First-principles data

Task: estimate the DFT-r2SCAN result for Ag1 Cu6 Pt1 in P4/mmm.
Answer: mean Bader basin volume (Pt) 17.8 Å³, mean Bader basin volume (Cu) 11.4 Å³ and mean Bader basin volume (Ag) 15.5 Å³

Task: estimate the DFT-r2SCAN result for B6 Ca1 Fe2 in Immm.
Answer: mean Bader basin volume (Ca) 11.3 Å³, mean Bader basin volume (Fe) 9.2 Å³ and mean Bader basin volume (B) 8.4 Å³